## CuCo7 in Fm-3m, cubic
PBEsol results
elastic constant C44: 156.4 GPa
largest spin moment on one atom: 1.585 μB
Poisson's ratio (Hill average): 0.301
longitudinal speed of sound in a polycrystal: 6.317 km/s
transverse speed of sound in a polycrystal: 3.371 km/s
elastic Debye temperature: 512.6 K

## In2LiAgTe4 in I-4, tetragonal
PET-OMat-S+D3(BJ) (machine-learned potential) results
elastic constant C44: 15.09 GPa
Poisson's ratio (Hill average): 0.357
longitudinal speed of sound in a polycrystal: 2.927 km/s
transverse speed of sound in a polycrystal: 1.379 km/s
elastic Debye temperature: 144.6 K

## Ag8Co in I4/mmm, tetragonal
EAM (force field) results
elastic constant C44: 55.44 GPa
Poisson's ratio (Hill average): 0.353
longitudinal speed of sound in a polycrystal: 3.949 km/s
transverse speed of sound in a polycrystal: 1.883 km/s
elastic Debye temperature: 248.0 K

## ZnCd5S2Te4 in P3m1, trigonal
PBEsol results
elastic constant C44: 12.95 GPa
Poisson's ratio (Hill average): 0.350
longitudinal speed of sound in a polycrystal: 3.503 km/s
transverse speed of sound in a polycrystal: 1.683 km/s
elastic Debye temperature: 181.6 K

## PbSnAlLiO6 in R3, rhombohedral
MACE-MPA-0 (machine-learned potential) results
elastic constant C44: 63.63 GPa
Poisson's ratio (Hill average): 0.225
longitudinal speed of sound in a polycrystal: 5.517 km/s
transverse speed of sound in a polycrystal: 3.287 km/s
elastic Debye temperature: 477.6 K

## Cu4Ni5Rh in P4/mmm, tetragonal
PET-OMat-S (machine-learned potential) results
elastic constant C44: 116.3 GPa
Poisson's ratio (Hill average): 0.319
longitudinal speed of sound in a polycrystal: 5.485 km/s
transverse speed of sound in a polycrystal: 2.829 km/s
elastic Debye temperature: 417.7 K

## TiCoN2 in P3m1, trigonal
PET-OMat-S (machine-learned potential) results
elastic constant C44: 28.97 GPa
Poisson's ratio (Hill average): 0.376
longitudinal speed of sound in a polycrystal: 7.299 km/s
transverse speed of sound in a polycrystal: 3.252 km/s
elastic Debye temperature: 508.7 K

## KInC2O6 in R-3
MACE-MPA-0+D3(BJ) (machine-learned potential) results
elastic constant C44: 19.41 GPa
Poisson's ratio (Hill average): 0.306
longitudinal speed of sound in a polycrystal: 5.069 km/s
transverse speed of sound in a polycrystal: 2.679 km/s
elastic Debye temperature: 374.0 K

## NiRu2W3 in P4/mmm, tetragonal
PET-OMat-S (machine-learned potential) results
elastic constant C44: 149.8 GPa
Poisson's ratio (Hill average): 0.321
longitudinal speed of sound in a polycrystal: 5.176 km/s
transverse speed of sound in a polycrystal: 2.660 km/s
elastic Debye temperature: 363.8 K

## Al8As7Sb in R3, rhombohedral
MACE-MPA-0+D3(BJ) (machine-learned potential) results
elastic constant C44: 32.73 GPa
Poisson's ratio (Hill average): 0.287
Vickers hardness (empirical estimate): 5.171 GPa
longitudinal speed of sound in a polycrystal: 5.256 km/s
transverse speed of sound in a polycrystal: 2.874 km/s
elastic Debye temperature: 342.7 K

## BeRbP in P63/mmc, hexagonal
PET-OMAD-S (machine-learned potential) results
elastic constant C44: 22.28 GPa
Poisson's ratio (Hill average): 0.174
longitudinal speed of sound in a polycrystal: 5.279 km/s
transverse speed of sound in a polycrystal: 3.317 km/s
elastic Debye temperature: 389.7 K

## CoAgK2Cl6 in P-3m1, trigonal
PET-OMat-S (machine-learned potential) results
elastic constant C44: 1.38 GPa
Poisson's ratio (Hill average): 0.335

## NiMnN2 in I-42d, tetragonal
PET-OMat-S (machine-learned potential) results
elastic constant C44: 49.48 GPa
Poisson's ratio (Hill average): 0.408
longitudinal speed of sound in a polycrystal: 6.979 km/s
transverse speed of sound in a polycrystal: 2.754 km/s
elastic Debye temperature: 432.4 K

## Pb2Rh in Fm-3m, cubic
r²SCAN results
elastic constant C44: 18.80 GPa
Poisson's ratio (Hill average): 0.372
longitudinal speed of sound in a polycrystal: 3.144 km/s
transverse speed of sound in a polycrystal: 1.421 km/s
elastic Debye temperature: 164.9 K

## Ca2PdAu3Al2 in P3m1
MACE-MPA-0 (machine-learned potential) results
elastic constant C44: 27.82 GPa
Poisson's ratio (Hill average): 0.249
longitudinal speed of sound in a polycrystal: 3.233 km/s
transverse speed of sound in a polycrystal: 1.869 km/s
elastic Debye temperature: 224.1 K

## Na2CsAs in Fm-3m, cubic
PBEsol results
elastic constant C44: 0.72 GPa